Computed values

Q: What does PET-MAD-S 1.6 (machine-learned potential) give for tetragonal As1 F5 Rb2 (I4mm, tetragonal)?
A: The enthalpy of formation is -2.68 eV/atom.

Task: estimate the DFT-r2SCAN result for orthorhombic Ca1 S3 (Aea2, orthorhombic).
Answer: enthalpy of formation -1.16 eV/atom

Q: What does DFT-HSE06 give for tetragonal Al1 Ga1 Mg6 (P4/mmm, tetragonal)?
A: The enthalpy of formation is -0.04 eV/atom.

Task: estimate the vdW-DF result for cubic Nb1 Ni2 (Fd-3m, cubic).
Answer: enthalpy of formation -0.17 eV/atom

Q: What does r2SCAN+rVV10 give for tetragonal Al4 Pt1 Sn1 (P4/mmm, tetragonal)?
A: The enthalpy of formation is -0.41 eV/atom.

Task: estimate the DFT-PBEsol result for trigonal Ga1 O6 Sc3 (P-3m1, trigonal).
Answer: enthalpy of formation -3.01 eV/atom

Q: What does PET-MAD-S 1.6 (machine-learned potential) give for Mo2Al (I4/mcm)?
A: The enthalpy of formation is 0.01 eV/atom.

Q: What does DFT-PBEsol give for BaSrBiTaO6 (R3)?
A: The enthalpy of formation is -2.61 eV/atom.

Task: estimate the DFT-PBEsol result for CdZn2Te3 (C2221).
Answer: enthalpy of formation -0.39 eV/atom

Task: estimate the DFT-HSE06 result for orthorhombic Na3 S2 Se2 Ta1 (Fmm2, orthorhombic).
Answer: enthalpy of formation -1.17 eV/atom

Q: What does DFT-PBEsol give for Ga3BN2P2 (Pm)?
A: The enthalpy of formation is -0.33 eV/atom.

Task: estimate the r2SCAN+rVV10 result for hexagonal Mg1 Se2 Sn1 (P6<sub>3</sub>mc, hexagonal).
Answer: enthalpy of formation -0.84 eV/atom

Q: What does PET-OMat-S (machine-learned potential) give for tetragonal Ba4 Ge4 Mn1 Zn3 (I-42m, tetragonal)?
A: The enthalpy of formation is -0.41 eV/atom.

Q: What does DFT (LDA) give for monoclinic In1 S1 Sb1 Te2 (C2/m, monoclinic)?
A: The enthalpy of formation is -0.32 eV/atom.

Q: What does DFT (LDA) give for orthorhombic Cr1 Cu1 Ni1 S4 (I222, orthorhombic) (remark: doubtful: it includes the strain energy of another functional's geometry)?
A: The enthalpy of formation is -0.52 eV/atom.

Q: What does PET-MAD-S 1.6 (machine-learned potential) give for tetragonal In2 Lu5 Ru4 Y1 (I4/mmm, tetragonal)?
A: The enthalpy of formation is -0.56 eV/atom.

Task: estimate the HSE06+D3(BJ) result for trigonal Hf1 S4 Se2 Sn2 (P-3m1, trigonal).
Answer: enthalpy of formation -0.97 eV/atom

Task: estimate the RPA@PBEsol result for tetragonal Ca1 Co2 Zr1 (P4/mmm, tetragonal) (remark: doubtful: it includes the strain energy of another functional's geometry).
Answer: enthalpy of formation 0.05 eV/atom

Task: estimate the vdW-DF3-opt1 result for orthorhombic Cl3 H1 Rb4 (Cmmm, orthorhombic) (remark: doubtful: it includes the strain energy of another functional's geometry).
Answer: enthalpy of formation -1.67 eV/atom

Task: estimate the DFT-HSE06 result for BeZr (Cmcm) (remark: doubtful: it includes the strain energy of another functional's geometry).
Answer: enthalpy of formation -0.08 eV/atom

Task: estimate the rMS-RPBEl result for tetragonal Hg1 Pd1 Zr1 (P4/nmm, tetragonal) (remark: doubtful: it includes the strain energy of another functional's geometry).
Answer: enthalpy of formation -0.40 eV/atom

Q: What does BEEF-vdW give for trigonal C1 N4 Ti2 (P-3m1, trigonal)?
A: The enthalpy of formation is -0.83 eV/atom.

Q: What does DFT (LDA) give for CsZnAs (C2/m) (remark: doubtful: it includes the strain energy of another functional's geometry)?
A: The enthalpy of formation is -0.40 eV/atom.

Q: What does DFT-PBEsol give for monoclinic Cs1 Te2 V1 (C2/c, monoclinic)?
A: The enthalpy of formation is -0.55 eV/atom.

Q: What does DFT (LDA) give for cubic H1 Li1 Pd2 (Fd-3m, cubic)?
A: The enthalpy of formation is -0.13 eV/atom.

Q: What does MACE-MPA-0+D3(BJ) (machine-learned potential) give for tetragonal Br4 K2 O2 Os1 (I4/mmm, tetragonal)?
A: The enthalpy of formation is -1.35 eV/atom.

Q: What does rMS-RPBEl give for La2PtZn (Amm2)?
A: The enthalpy of formation is -0.71 eV/atom.

Task: estimate the DFT-r2SCAN result for Al5N2AsSb2 (R3m) (remark: doubtful: it relaxed to a cell whose proportions differ from the given one's by over 8%).
Answer: enthalpy of formation -0.25 eV/atom

Q: What does DFT (LDA) give for Mo2SiGe3 (C2) (remark: doubtful: it includes the strain energy of another functional's geometry)?
A: The enthalpy of formation is -0.21 eV/atom.

Task: estimate the r2SCAN+rVV10 result for cubic Co7 Ga1 (Fm-3m, cubic).
Answer: enthalpy of formation -0.02 eV/atom

Q: What does SevenNet-l3i5 (machine-learned potential) give for rhombohedral Cs1 O8 Rb1 Sr1 Te2 (R3m, rhombohedral)?
A: The enthalpy of formation is -1.53 eV/atom.

Q: What does optB86b-vdW give for rhombohedral Br6 Cu2 Mo1 (R-3, rhombohedral) (remark: doubtful: it includes the strain energy of another functional's geometry)?
A: The enthalpy of formation is -0.65 eV/atom.